Calculated properties

Pt₂P₃N (space group P2₁) by MACE-MPA-0 (machine-learned potential) => polycrystalline shear wave velocity 2.558 km s⁻¹, Debye characteristic temperature from elastic data 349.2 K
TaPtGa (space group F-43m), +1% uniaxial strain along [110] by GGA-PBEsol => strain energy per atom 1.065 meV/atom, tension-positive uniaxial stress 2.141 GPa
CdHg₂ZnTe₄ (space group R3m) by LDA => atomic volume 32 Å^3/atom
Fr₄AgBr₃ (space group Cmmm) by r2SCAN+SOC (remark: doubtful) => hole effective mass (harmonic mean over directions) 1.629 mₑ